HSE06 run on SnZnO2 (Pm), (010) surface, 8.5 Å film finished: theoretical band gap = 2.0 eV